Compound; Space group; System; Functional; Remark; Result
Rh atom inserted into amorphous HfO2; -; charge state q = 0, lowest-energy site per supercell, averaged over supercells; r2SCAN meta-GGA; "not checked against measurements; a learned potential made the glass; the glass settled further in some cells"; "dissolution energy relative to bulk Rh 2.31 eV; solution energy relative to a free Rh atom -3.10 eV"
IrAl; Pm-3m; S bound to the Al vacancy, 6 Ir and 2 Al around S, counting Al vacancy formation relative to pure Al, S supplied by H2S with loss of H2; RPBE on rescaled r2SCAN geometries; "not checked against measurements; the real crystal is probably full of vacancies, unlike this ideal one"; "dissolution energy neglecting zero-point vibrations 4.72 eV; solution energy including r2SCAN zero-point energy 4.63 eV"
Ru atom inserted into amorphous HfO2; -; q = +1, E_F = E_g/2 above the VBM, average of the lowest-energy sites of all cells; HSE06 on r2SCAN geometries; "not checked against measurements; a learned potential made the glass"; solution energy relative to a free Ru atom -2.97 eV
NiAl; Pm-3m; interstitial H (H_i), lowest-energy site, H coordinated by 2 Ni, relative to gas-phase H2; PBEsol on rescaled r2SCAN geometries; not checked against measurements; "dissolution energy neglecting zero-point vibrations 0.53 eV; solution energy including r2SCAN zero-point energy 0.59 eV"
Mo3Si; Pm-3n; F bound to the Si vacancy, F coordination: 5 Mo, incl. E_f(V_Si) vs. elemental Si, F source: F2 gas; r2SCAN+rVV10 on rescaled r2SCAN geometries; not checked against measurements; "dissolution energy neglecting zero-point vibrations 2.53 eV; solution energy including r2SCAN zero-point energy 2.55 eV"
RuO2; P42/mnm; H trapped at a vacancy of Ru, H next to 1 O, including the vacancy's formation, H taken from H2 gas, removed Ru referred to the pure element; r2SCAN meta-GGA; "not checked against measurements; run without spin, though r2SCAN would give the crystal moments; it has a very soft mode at the vacancy, so its vibrations are rough"; solution energy E_sol including zero-point energy 2.37 eV
MoSi2; I4/mmm; Ta on Si's site; optB86b-vdW on r2SCAN geometries; "not checked against measurements; may not be converged with the cell's size"; Ta impurity formation energy, referenced to bulk Ta and bulk Si 2.24 eV
Ru; P63/mmc; Ni on Ru's site; r2SCAN meta-GGA; not checked against measurements; dissolution energy of Ni, referenced to bulk Ni 0.49 eV